Calculated properties

crystal  space group  functional  result
ZnLa$_{6}$Sb$_{15}$  Imm2, #44  r2SCAN+rVV10  DOS(E$_{F}$) (with SOC) 0.27 per eV per atom
CuAu5  P-62m  r²SCAN  DOS(E$_{F}$) (with SOC) 0.31 per eV per atom
La$_{9}$Sb$_{5}$O$_{5}$  P4/n, #85  r2SCAN+rVV10  DOS(E$_{F}$) (with SOC) 0.34 per eV per atom
IrLaAsO  P4/nmm, #129  r²SCAN  DOS(E$_{F}$) (with SOC) 0.31 per eV per atom
LaYIrZn  F-43m  r²SCAN  DOS(E$_{F}$) (with SOC) 0.49 per eV per atom; cohesive energy with SOC 4.50 eV atom⁻¹
ZnTi$_{6}$Sb$_{2}$  P$\bar{6}$2m, #189  r²SCAN  DOS(E$_{F}$) (with SOC) 0.67 per eV per atom
Ca2Rh2Sn  P4/mbm  r²SCAN  DOS(E$_{F}$) (with SOC) 0.67 per eV per atom
SnAlY  Cmcm, #63  r²SCAN  DOS(E$_{F}$) (with SOC) 0.33 per eV per atom
GaPt$_{5}$Mg$_{2}$B$_{2}$  P4/mbm, #127  r²SCAN  DOS(E$_{F}$) (with SOC) 0.34 per eV per atom
GaAuZr$_{6}$  Pm$\bar{3}$, #200  r²SCAN  DOS(E$_{F}$) (with SOC) 0.93 per eV per atom
Ta4FeP  P4/mcc  r²SCAN  DOS(E$_{F}$) (with SOC) 0.48 per eV per atom; cohesive energy with SOC 6.73 eV atom⁻¹
TaCr$_{2}$Tl$_{2}$Se$_{6}$  C2/m, #12  r2SCAN+rVV10  DOS(E$_{F}$) (with SOC) 0.22 per eV per atom